First-principles data

According to r²SCAN+rVV10, a Be(Ge) center in ordered GeSe0.25S0.75 (space group P-1, no. 2) (alloy with ordered site occupancy, 2i crystallographic site with 3 adjacent sulfur atoms, 2.44 Å away on average) has a Bader charge on Be for defect charge state q = 0 of 1.67 e and a Bader charge on Be for defect charge state q = -2 of 1.60 e.
According to r2SCAN, a Be(Zn) center in ordered ZnSe0.25S0.75 (space group P-43m, no. 215) (ordered phase of the alloy) has a Bader charge on Be for defect charge state q = 0 of 1.67 e.